{"compound": "antipolar orthorhombic (Pbca) HfO2 with Sc on 6.25% of the cation sites and W on 3.12% of the cation sites", "system": "stress-free, one quasi-random Hf29Sc2WO64 cell", "method": "HSE06 on r²SCAN+rVV10 geometries", "remark": "not checked against measurements", "highest filled level relative to the polar Pca21 phase's (aligned at the anions) [eV]": -0.13, "lowest empty level relative to the polar Pca21 phase's (aligned at the anions) [eV]": -0.09}
{"compound": "monoclinic (P21/c) HfO2 with Sr on 3.12% of the cation sites and Mo on 3.12% of the cation sites", "system": "stress-free, one quasi-random Hf30SrMoO64 cell", "method": "HSE06 on r²SCAN+rVV10 geometries", "remark": "not checked against measurements", "highest filled level relative to the polar Pca21 phase's (aligned at the anions) [eV]": -0.02, "lowest empty level relative to the polar Pca21 phase's (aligned at the anions) [eV]": -0.15}
{"compound": "ZrO₂ in the tetragonal P42/nmc phase with 6.25% calcium and 6.25% tungsten substitution on the cation sublattice", "system": "fully relaxed, single Zr₂₈Ca₂W₂O₆₄ SQS", "method": "HSE06 on r²SCAN+rVV10 geometries", "remark": "not checked against measurements", "highest filled level relative to the polar Pca21 phase's (aligned at the anions) [eV]": -0.11, "lowest empty level relative to the polar Pca21 phase's (aligned at the anions) [eV]": 0.14}
{"compound": "nonpolar Pbcn phase of Hf₀.₅Zr₀.₅O₂ with 6.25% cation-site Al and 3.12% anion-site H substitution", "system": "fully relaxed, single Hf₁₅Zr₁₅Al₂O₆₂H₂ SQS", "method": "HSE06 on r²SCAN+rVV10 geometries", "remark": "not checked against measurements", "highest filled level relative to the polar Pca21 phase's (aligned at the anions) [eV]": -0.18, "lowest empty level relative to the polar Pca21 phase's (aligned at the anions) [eV]": 0.14}
{"compound": "t-phase ZrO₂ (P42/nmc) with 12.5% Tb (cation-site basis) and 3.12% compensating O vacancies (O-site basis)", "system": "fully relaxed, single Zr₂₈Tb₄O₆₂ SQS", "method": "HSE06 on r²SCAN+rVV10 geometries", "remark": "not checked against measurements; a more distorted form of the stress-free polar phase is lower; 4f levels left out", "highest filled level relative to the polar Pca21 phase's (aligned at the anions) [eV]": -0.04, "lowest empty level relative to the polar Pca21 phase's (aligned at the anions) [eV]": 0.53}
{"compound": "antipolar orthorhombic HfO₂ (Pbca) with 6.25% of the cations replaced by Sc and 3.12% of the anions by H", "system": "fully relaxed, single Hf₃₀Sc₂O₆₂H₂ SQS", "method": "HSE06 on r²SCAN+rVV10 geometries", "remark": "not checked against measurements", "highest filled level relative to the polar Pca21 phase's (aligned at the anions) [eV]": -0.08, "lowest empty level relative to the polar Pca21 phase's (aligned at the anions) [eV]": -0.16}
{"compound": "HfO₂:C in the monoclinic P21/c phase, C on 3.12% of the anion sublattice, compensating V_O on 3.12% of sites", "system": "σ = 0, Hf₃₂C₂O₆₀ supercell", "method": "HSE06 on r²SCAN+rVV10 geometries", "remark": "not checked against measurements", "highest filled level relative to the polar Pca21 phase's (aligned at the anions) [eV]": -2.03, "lowest empty level relative to the polar Pca21 phase's (aligned at the anions) [eV]": -0.16}
{"compound": "Y:Hf₀.₂₅Zr₀.₇₅O₂ in the antipolar Pbca phase, 12.5 cation% Y, with compensating V_O on 3.12% of O sites", "system": "fully relaxed, single Zr₂₁Hf₇Y₄O₆₂ SQS", "method": "HSE06 on r²SCAN+rVV10 geometries", "remark": "not checked against measurements; a more distorted form of the stress-free polar phase is lower", "highest filled level relative to the polar Pca21 phase's (aligned at the anions) [eV]": -0.11, "lowest empty level relative to the polar Pca21 phase's (aligned at the anions) [eV]": 0.00}
{"compound": "monoclinic (P21/c) ZrO2 with Sc on 6.25% of the cation sites and Mo on 3.12% of the cation sites", "system": "stress-free, one quasi-random Zr29Sc2MoO64 cell", "method": "HSE06 on r²SCAN+rVV10 geometries", "remark": "not checked against measurements", "highest filled level relative to the polar Pca21 phase's (aligned at the anions) [eV]": 0.00, "lowest empty level relative to the polar Pca21 phase's (aligned at the anions) [eV]": -0.12}
{"compound": "ZrO₂:C in the monoclinic P21/c phase, C on 1.56% of the anion sublattice, compensating V_O on 1.56% of sites", "system": "σ = 0, Zr₃₂CO₆₂ supercell", "method": "HSE06 on r²SCAN+rVV10 geometries", "remark": "not checked against measurements", "highest filled level relative to the polar Pca21 phase's (aligned at the anions) [eV]": -0.05, "lowest empty level relative to the polar Pca21 phase's (aligned at the anions) [eV]": -0.15}
{"compound": "Hf₀.₅Zr₀.₅O₂ in the tetragonal P42/nmc phase with 6.25% zinc and 6.25% tungsten substitution on the cation sublattice", "system": "fully relaxed, single Hf₁₄Zr₁₄Zn₂W₂O₆₄ SQS", "method": "HSE06 on r²SCAN+rVV10 geometries", "remark": "not checked against measurements", "highest filled level relative to the polar Pca21 phase's (aligned at the anions) [eV]": -0.14, "lowest empty level relative to the polar Pca21 phase's (aligned at the anions) [eV]": 0.20}
{"compound": "antipolar orthorhombic (Pbca) HfO2 with La on 6.25% of the cation sites and P on 6.25% of the cation sites", "system": "stress-free, one quasi-random Hf28La2P2O64 cell", "method": "HSE06 on r²SCAN+rVV10 geometries", "remark": "not checked against measurements; the polar phase is strongly distorted", "highest filled level relative to the polar Pca21 phase's (aligned at the anions) [eV]": 0.24, "lowest empty level relative to the polar Pca21 phase's (aligned at the anions) [eV]": -0.10}